## Cr5Si3 in I4/mcm, (101) surface, ending in Cr over Si
DFT-r2SCAN results
shift of the outer Cr atoms toward the vacuum, relative to the slab midplane: -0.21 Å

## Y2BiO2 in I4/mmm, #139, (103) surface plane, O termination above Y2Bi
DFT-r2SCAN results
shift of the outer O atoms toward the vacuum, relative to the slab midplane: 0.02 Å

## SbS2 in C2/m, #12, (31-2) surface plane, S termination above S, S and SbS
r2SCAN+rVV10 results
shift of the outer S atoms toward the vacuum, relative to the slab midplane: 0.01 Å

## YPdGa2Al4 in P4/mmm, (102) surface, ending in Al over Ga
DFT-r2SCAN results
shift of the outer Al atoms toward the vacuum, relative to the slab midplane: -0.29 Å

## GdReB4 in Pbam, #55, (100) surface plane, B (out of GdReB2) termination above B, GdReB (out of GdReB2) and B
DFT-r2SCAN results
shift of the outer B atoms toward the vacuum, relative to the slab midplane: -0.33 Å

## Ge3Se2S in C2/m, #12, (10-1) surface plane, Ge3Se2S termination above Ge3Se2S
DFT-r2SCAN results
shift of the outer Ge atoms toward the vacuum, relative to the slab midplane: -0.22 Å
shift of the outer S atoms toward the vacuum, relative to the slab midplane: -0.25 Å
shift of the outer Se atoms toward the vacuum, relative to the slab midplane: -0.13 Å

## Zr2Cr3Mn in C2/m, (20-1) surface, ending in half a plane of Cr over Zr
DFT-r2SCAN results
shift of the outer Cr atoms toward the vacuum, relative to the slab midplane: -0.05 Å

## CuMgO2 in Cmme, #67, (201) surface plane, O termination above Cu2Mg2O2
DFT-r2SCAN results
shift of the outer O atoms toward the vacuum, relative to the slab midplane: -0.01 Å

## SrCd2Sb2 in P-3m1, (10-12) surface, ending in Sb over Cd
r2SCAN+rVV10 results
shift of the outer Sb atoms toward the vacuum, relative to the slab midplane: 0.15 Å

## karrooite (MgTi2O5) in Cmcm, (100) surface, ending in MgTi2O5 over MgTi2O5
DFT-r2SCAN results
shift of the outer Ti atoms toward the vacuum, relative to the slab midplane: -0.10 Å
shift of the outer Mg atoms toward the vacuum, relative to the slab midplane: -0.07 Å

## Sr5SeS4 in C2/m, #12, (31-2) surface plane, Sr5SeS4 termination above Sr5SeS4
r2SCAN+rVV10 results
shift of the outer Sr atoms toward the vacuum, relative to the slab midplane: -0.06 Å
shift of the outer S atoms toward the vacuum, relative to the slab midplane: -0.02 Å
shift of the outer Se atoms toward the vacuum, relative to the slab midplane: 0.11 Å

## Ag3MnSc3S8 in R-3m, #166, (0001) surface plane, half a plane of Ag termination above 4 S
DFT-r2SCAN results
shift of the outer Ag atoms toward the vacuum, relative to the slab midplane: -0.53 Å

## L12 TiPd3 in Pm-3m, (110) surface, ending in half a plane of Pd over TiPd
DFT-r2SCAN results
shift of the outer Pd atoms toward the vacuum, relative to the slab midplane: -0.11 Å

## B2 ScAl, (111) surface plane, half a plane of Al termination above Sc
DFT-r2SCAN results
shift of the outer Al atoms toward the vacuum, relative to the slab midplane: -0.23 Å

## CsCl-type LiHg in Pm-3m, #221, (100) surface plane, half a plane of Li termination above Hg
DFT-r2SCAN results
shift of the outer Li atoms toward the vacuum, relative to the slab midplane: -0.28 Å

## BaMo3O10 in P21/c, #14, (100) surface plane, 2 O termination above O
DFT-r2SCAN results
shift of the outer O atoms toward the vacuum, relative to the slab midplane: -0.01 Å